First-principles data

According to HISS, MgRuGa [Pmmm] (remark: without LO-TO splitting) has a top zone-centre optical mode of 313 1/cm.